Q: What does hybrid DFT (HSE06) give for H_{i} in silicon-I (energetically preferred configuration in each charge state)?
A: The (+1/-1) charge transition level above the VBM at -1.5% hydrostatic volume change is 0.740 eV, the (+1/-1) charge transition level above the VBM at +1.5% hydrostatic volume change is 0.823 eV, the Ev-referenced +1/-1 charge-state transition energy at -2% biaxial strain in the (001) plane, most favourable orientation is 0.612 eV, the Ev-referenced +1/-1 charge-state transition energy at +2% biaxial strain in the (001) plane, most favourable orientation is 0.679 eV, the thermodynamic transition level (+1/-1) relative to the valence band maximum, uniaxial stress along [110] giving -1% strain, energetically preferred orientation is 0.696 eV and the thermodynamic transition level (+1/-1) relative to the valence band maximum, uniaxial stress along [110] giving +1% strain, energetically preferred orientation is 0.763 eV.

Q: What does PBEsol ΔSCF on r²SCAN+rVV10 geometries give for a C atom (bonded to H, 2 C and Zr; C-C 1.42 Å, C-Zr 2.52 Å; one of 4 alike) of gaseous methoxo(methyl)bis(methylcyclopentadienyl)zirconium (Zr(MeCp)2Me(OMe)) (molecule in isolation) (remark: its lab check passed, but lacked some of these elements)?
A: The C 1s binding energy (referenced to the vacuum level, calibrated to one measured line) is 289.82 eV and the ΔEB(C 1s) relative to C bound to 4 H in CH4(g) is -1.02 eV.

Task: estimate the HSE06 (relaxed in HSE06) result for oxygen vacancy in amorphous In–Zn–O (In:Zn = 1:5) (site average) (remark: a learned potential made the glass; probably too shallow; leaves out levels buried in the valence band, so may be too shallow; some of its traps are shallow in r2SCAN, and may ionise in a larger cell).
Answer: filled Kohn-Sham defect level relative to the conduction band minimum, charge 0 -0.97 eV

Task: estimate the r²SCAN+rVV10 result for one Ar atom in non-crystalline SiCN hydrogenated to 21 at.% H (cell formula Si46N32C26H28) (one cell's bottleneck, ring composition 6 Si, 3 C, 3 N, center 0.64 Å from the nearest unperturbed host atom, shortest guest–host distance 2.30 Å (Ar–H)) (remark: not checked against measurements; the glass is a bond-switching model; bonds of the glass change).
Answer: activation energy for permeation, from the gas phase to the top of the easiest path through the glass 4.32 eV, migration barrier from the lowest-energy site to the highest saddle point on the most favorable path through the glass 4.58 eV and ΔZPE (permeation barrier) 0.04 eV

Q: What does rev-vdW-DF2 give for Pt substituting for Se in free-standing monolayer 2H-MoSe2?
A: The lowest-energy charge state for a mid-gap Fermi level is 0.00 e.

Q: What does harmonic transition-state theory on RPBE//rev-vdW-DF2 give for SiFI(ads) → SiI(ads) + F(ads) on Si-terminated IrSi(011) (axes b < a < c)?
A: The log10(kf/s⁻¹) at 200 °C is 7.4, the log10(kf/s⁻¹) at 300 °C is 8.3 and the log10(kf/s⁻¹) at 400 °C is 8.9.

Task: estimate the r²SCAN on HSE06 geometries result for Cu_{In} in bixbyite indium oxide (Ia-3) (charge +1, spin 3/2, on the In site with 6 O at a mean 2.18 Å, about C1 symmetry, nucleus: Cu with 6 O at 1.99 to 2.08 Å, part of the defect and with the most spin) (remark: transition-metal guests' couplings missed their lab check; the ground state is unsure; much of the isotropic part may be the PAW potential's error; the orbital term is left out, and may be large).
Answer: A_iso(⁶³Cu) -180 MHz

Q: What does r²SCAN-D4//ωB97X-D3(BJ) give for cleavage of the Co(CO)–Br bond in gas-phase CoBr(CO) (remark: not checked against measurements)?
A: The bond cleavage energy at 0 K is 4.13 eV.

Q: What does transition-state theory on optB88-vdW//r²SCAN+rVV10 give for the reaction Mo(C6H6)2 → Mo(C6H6)* + C6H6* at a full inhibitor layer of butanethiol (bound by BuSH → C4H9* + S* + ½ H2; 2.7 per nm²) on bare W(110) (1.48 nm² cell, gas at 10 Pa) (remark: not checked against measurements; a by-product's leaving isn't counted; a spectator ligand has slipped on or left its metal; a structure isn't fully relaxed; from a constrained structure, not a true saddle; the inhibitors move aside, over an unknown barrier; with estimated vibrations)?
A: The log10 of the net rate per site in s⁻¹ at 150 °C, for this reaction in the absence of competing ones is -13.7, the log10 of the net rate per site in s⁻¹ at 250 °C, for this reaction in the absence of competing ones is -11.4 and the log10 of the net rate per site in s⁻¹ at 350 °C, for this reaction in the absence of competing ones is -9.8.

Task: estimate the DFT (r2SCAN) result for the (321) twin boundary in rutile TiO2 (remark: from thin grains and few k-points, so it can be tenths of an eV off; may depend on the cell's size; a lower structure may exist; the boundary is a wide layer).
Answer: highest occupied state energy referenced to the bulk valence-band maximum -0.19 eV and lowest unoccupied level relative to the bulk CBM 0.09 eV

Q: What does r²SCAN+rVV10 give for the reaction O-H* + HfCl4 → O-HfCl3* + HCl at a full inhibitor layer of acetic acid (bound by AcOH + OH* → C2H3O2* + H2O; 3.9 per nm²), less one molecule per cell, on amorphous Ta2O5 surface bearing 4.7 OH groups per nm² (1.27 nm² surface unit cell) (remark: not checked against measurements; one patch of a glass that a learned potential made; other bonds change too; the slab has a lower form)?
A: The ΔE, separated reactants → adsorbed products is -1.82 eV and the reaction energy including product desorption, relative to the separated reactants is -1.36 eV.

Q: What does hybrid DFT (HSE06) give for N_{i} in quartz (silica) (P3221) (charge -2, spin 1/2, about C1 symmetry, nucleus: Si with 4 O at 1.68 to 1.76 Å and 1 N at 1.73 Å, 1.73 Å from the atom with the most spin) (remark: this charge is never the stable one)?
A: The spin density integrated over the atom's Voronoi cell is -0.001 electrons, the net s-electron spin within the atom's projector augmented-wave sphere is -0.004 electrons, the site-projected net spin of p character (PAW sphere) is -0.001 electrons and the d-projected spin magnetization within the atom's PAW sphere is 0.005 electrons.

Task: estimate the scalar-relativistic MP2 result for the indium–xenon neutral-atom pair in isolation (lowest state found, impact parameter b = 0, vs. Ecm) (remark: not checked against measurements).
Answer: closest-approach distance at 1 eV 2.651 Å, closest-approach distance at 3 eV 2.321 Å, closest-approach distance at 10 eV 1.947 Å, closest-approach distance at 30 eV 1.614 Å, closest-approach distance at 100 eV 1.275 Å and closest-approach distance at 300 eV 1.009 Å

Task: estimate the ωB97M-V/SMD//B3LYP-D4 with 12 explicit outer waters result for [Ge(C2H4NO2)(OH)4]⁻(aq) (octahedral, singlet, ligand bound by 1 amine N and 1 carboxyl O; ligand, in any protonation state: glycinate).
Answer: total IAO charge of the explicit outer hydration shell -0.48 e

Q: What does hybrid DFT (HSE06) give for ZrO2 with the monoclinic P21/c structure and dual cation substitution by Mg (3.12%) and Nb (6.25%) (cell and ions relaxed to zero stress, single Zr29Nb2MgO64 SQS cell)?
A: The average low-frequency dielectric constant at constant strain is 20.2, the ε_min^S (static, smallest principal value) is 16.7, the intermediate principal value of the clamped static dielectric tensor is 21.1 and the highest principal static relative permittivity at constant strain is 22.8.

Task: estimate the optB88-vdW//rev-vdW-DF2 result for the H-transfer step from adsorbed HCOO to the Rh(211) surface, HCOO* → CO2* + H* (remark: the same calculation in rev-vdW-DF2 missed its lab check).
Answer: activation energy from the adsorbed reactant 1.18 eV

Task: estimate the optB88-vdW//rev-vdW-DF2 result for the reaction CH3C(O)CHC(CH2)O* → CH3CCHC(CH2)O* + O* on Co/Si-terminated CoSi(100) precovered with 15.4 Si per nm² (1.17 nm² cell) (remark: the same calculation in rev-vdW-DF2 missed its lab check on clean surfaces' barriers; the surface itself rearranges; the layer rearranges into a higher form than its reference, and a lower one may exist).
Answer: reverse barrier height, Eb,rev, from products at infinite separation on the surface 1.58 eV and change in apparent activation energy relative to the clean surface, both measured from the gas phase -1.03 eV

Task: estimate the ωB97M-V/SMD//B3LYP-D4 result for the third transition state in the aqueous cleavage of the Si-Ge bond of SiH(OH)2-GeH3 (a cluster model of SiGe) by water (3 further explicit waters, in pure water, associative path; at this point: H transfer).
Answer: intrinsic atomic orbital (IAO) charge on the Si center 1.68 e and IAO charge on the leaving Ge -0.34 e

Task: estimate the LC-ωPBE-D3(BJ)/SMD//B3LYP-D4 with no outer waters result for the aqueous conversion of [MoOCl(OH)3(H2O)]⁻ (distorted octahedral, doublet) to [MoOCl(OH)3]⁻ (trigonal bipyramidal, doublet) (equation balanced using liquid H2O) (remark: not checked against measurements).
Answer: ΔG° at 25 °C -14.5 kJ mol⁻¹

Task: estimate the ωB97M-V//ωB97X-D3(BJ) result for the gas-phase dissociation ClF2⁺ → ClF + F⁺ (remark: not checked against measurements).
Answer: E_diss at 0 K 7.48 eV

Q: What does LAK + defect scattering theory give for V_{Cu} in CuAl (C2/m) (Cu(4i) site with dNN = 2.38 Å (to Al), cell angle β = 125°) (remark: not checked against measurements)?
A: The orientationally averaged specific residual resistivity (dilute limit) is 3.32 μΩ cm per at.%.

Q: What does ωB97M-V/SMD//B3LYP-D4 give for the aqueous cleavage of the Si-O bond of Si(CH3)3-OH (a cluster model of a low-k organosilicate) by H3PO4 (3 further explicit waters, etchant at 1 mol/L, direct path with no adduct) (remark: this method missed its lab check; a structure keeps a stray imaginary mode)?
A: The free energy of activation ΔG_act (25 °C, max. rise from reactants or any prior minimum) is 86.1 kJ mol⁻¹, the per-bond log10 TST rate (rate in s⁻¹) for 1 M etchant at T = 25 °C is -2.3 and the log k2 (Eyring, per bond, k2 in M⁻¹ s⁻¹, 25 °C, infinite dilution) is -2.3.

Q: What does a collision-limit estimate on ωB97M(2)//PBE0-D3(BJ) with Lindemann falloff give for the gas-phase reaction Nb(CH3)3Cl2 → Nb(CH3)2Cl2 + CH3 (remark: not checked against measurements)?
A: The log10 of an upper bound on the rate constant in s⁻¹ at 300 °C, in 100 Pa of N2 is 1.2.

Task: estimate the scalar-relativistic CCSD(T) result for an isolated pair of neutral O and Os atoms (lowest electronic state found, relative to the separate atoms) (remark: not checked against measurements).
Answer: two-body interaction energy at 0.6 Å separation 484.7 eV and two-body interaction energy at 0.7 Å separation 264.1 eV